Computed values

ordered WS1.5Se0.5 (Cm, monoclinic) | r²SCAN+D3(BJ) | unit-cell parameter a 12.71 Å | b-axis length 3.203 Å | cell length c 5.542 Å
ZrSSe, P_S defect in a sheet, 1 in 12 | r2SCAN meta-GGA | unit-cell parameter a 3.737 Å | separation of the outermost nuclei along the surface normal 3.110 Å | average distance from the dopant site to its 3 nearest neighbors 2.537 Å | change in the in-plane area per atom -0.661 %